Calculated properties

Formula, Space group, Case, Functional, Remark, Result
La6IrO12, R-3, -, r²SCAN, without scattering by spins, "lattice thermal conductivity along the a axis at 300 K from the Boltzmann transport equation with r2SCAN 3.71 W/m-K; b-axis κl at T = 300 K obtained by solving the BTE with the r²SCAN functional 3.71 W/m-K; phonon thermal conductivity along the c axis at 300 K from r2SCAN Boltzmann transport calculations 4.68 W/m-K; isotopically pure average lattice thermal conductivity at 300 K (r2SCAN, BTE) 4.03 W/m-K; lattice thermal conductivity along the most conductive direction at 300 K (BTE, r2SCAN) 4.68 W/m-K"
Nd4NiMn3O12, P-1, -, r²SCAN+U, -, rigidity modulus 77 GPa; Young's modulus (Y) 202 GPa
Sr2Ag2NiO2Se2, I4/mmm, -, r²SCAN, -, crystallographic density Dx 6.52 g/cc; E_hull (compound itself excluded from the hull) 22 meV/atom; cohesive energy 4.24 eV per atom
elpasolite Rb2NaBiF6, -, -, r²SCAN, -, ΔEf -2.83 eV per atom
Sc5Ga3(13-2), C2/m, -, r²SCAN, -, surface energy per unit area 1.36 J m-2
chalcopyrite MgSnP2, -, carriers: holes, "full matrix elements in PBEsol, on HSE06's bands", -, hole mobility μh (full matrix elements) 140 cm²/(V s)
NaMn3Cl8, C2/m, -, r²SCANh, -, atomic volume 24.3 Å³ per atom
RbLi2P, Pmmn, -, BSE on r²SCAN, -, P K-edge XLD 0.30 Mb; energy of the first P K-edge peak below the conduction band minimum (BSE) -0.4 eV
Ba3Ag3Zn, Cmcm, -, r²SCAN, -, rigidity modulus 10 GPa; Young's modulus (Y) 27 GPa
Y4ZnS3, R-3m, spin-orbit: if heavy, anisotropic Eliashberg theory in r²SCAN, -, "anisotropic Eliashberg Tc (r2SCAN, with any spin-orbit correction) 1.9 K"
Sr2MnTeO6, P21/c, (111) surface, r²SCAN, -, surface energy per unit area 0.96 J m-2
CsTlO2, R-3m, -, r²SCAN+rVV10, -, atomic volume 18.0 Å³ per atom
CaCdGe2As4, I-4, -, r²SCAN+rVV10, -, atomic volume 25.9 Å³ per atom
Cs2Mo3O10, C2/c, -, r²SCANh, -, low-frequency dielectric constant 7.4
Mg2CdZnS4, Pmn21, "temperature: 300, mass of: Mg, mass: 88.9", "Boltzmann equation in r²SCAN, with Mg's mass set to 88.9", -, "off-diagonal share of the phonon thermal conductivity at 300 K from r2SCAN Boltzmann transport with one atomic species assigned a different mass 1.02 %; r2SCAN BTE 4ph share of heat-carrying phonon scattering at T = 300 K with mass substitution on one element 17.9 %; phonon mean free path at 50% cumulative lattice thermal conductivity at 300 K (BTE, r2SCAN, one element's mass changed) 172.7 nm; κL along a at 300 K (BTE, r2SCAN, one element's mass modified) 12.93 W/m-K; κL along b at 300 K (r2SCAN, phonon BTE, modified mass for one element) 11.35 W/m-K; κL along c at 300 K (r2SCAN BTE, mass of one atomic species changed) 12.13 W/m-K"
Mg3Hg2Se5, C2, -, r²SCAN+rVV10, -, magnetization M 0.00 μ_B/atom
CuAsTe, Pnma, -, "r²SCAN+rVV10, for the best-conducting or the mean polarisation", above a zero of ε1 at 0.35 eV that is too damped to count, energy of the lowest-lying plasmon mode for the most conducting or the mean polarization 16.44 eV
In4GeSe4, Pa-3, -, r²SCAN, -, atomic volume 28.4 Å³ per atom
Nb2VC2, C2/c, -, r²SCAN, -, bulk modulus K 227 GPa
ZrNb2H6, Immm, -, "r²SCAN, from the Fermi surface", -, ⟨ωp⟩ 4.08 eV
Cu2InGaTe4, I-4, -, Boltzmann equation in the hybrid HSE06, -, "wave-like tunneling fraction of κL at 300 K from the Boltzmann transport equation with HSE06 1.25 %; lattice thermal conductivity anisotropy ratio κ_max/κ_min at 300 K (BTE, HSE06) 1.00; min. principal κL (300 K, BTE, HSE06) 7.07 W/m-K; average phonon linewidth-to-frequency ratio at 300 K from the Boltzmann transport equation with HSE06 1.28 %; directionally averaged HSE06 κL at 300 K 7.07 W/m-K"
NdTm3S6, P21/m, -, r²SCAN, -, atomic volume 22.9 Å³ per atom
Zr6AlO, R-3, -, r²SCAN, -, atomic volume 19.8 Å³ per atom
Zr4SiC3, P63/mmc, -, r²SCAN, -, atomic volume 14.7 Å³ per atom